Calculations on a neutral hafnium interstitial (Hf_i) in BaHfAs2 (barium hafnium arsenide) in P6_3/mmc (32-site supercell) with DFT-r2SCAN yield a density of states within about 0.4 eV of the Fermi energy of 0.274 states/eV per atom.
With DFT-r2SCAN, we obtain for a (10-10)-oriented AlSiO3 surface in P-31m (slab thickness = 16.4 Å) a calculated band-gap energy of 4.41 eV.